{"compound": "Al1 Cu1 Mg2 Se4", "space_group": "I-42m", "method": "r2SCAN", "net spin moment [Bohr magnetons per atom]": 0.00}